First-principles data

With DFT-HSE06, we obtain for the point defect $\mathrm{Ta_{Ga}}$ in a-Ga$_{2}$O$_{3}$ (mean over sites) (remark: this method failed its lab check; a learned potential made the glass; only 1 of 6 sites gave a value) an effective Hubbard U in charge state 0 of 1.31 eV.